{"formula": "Cs₂AgMg₂F₇", "sg": "I4/mmm", "xc": "r2SCAN", "average Bader charge of Cs [e]": 0.90, "average Bader charge of Ag [e]": 0.81, "average Bader charge of Mg [e]": 1.79, "average Bader charge of F [e]": -0.88}
{"formula": "CaIr₄In₂Sn₄", "sg": "I-42m", "xc": "r2SCAN", "average Bader charge of Ca [e]": 1.44, "average Bader charge of Ir [e]": -1.21, "average Bader charge of In [e]": 0.61, "average Bader charge of Sn [e]": 0.54}
{"formula": "Rb3Ge2TaO8", "sg": "P-3m1", "xc": "r2SCAN", "average Bader charge of Rb [e]": 0.87, "average Bader charge of Ge [e]": 2.45, "average Bader charge of Ta [e]": 3.11, "average Bader charge of O [e]": -1.33}
{"formula": "silver metavanadate", "sg": "P2₁/m", "xc": "r2SCAN", "average Bader charge of Ag [e]": 0.78, "average Bader charge of V [e]": 2.27, "average Bader charge of O [e]": -1.02}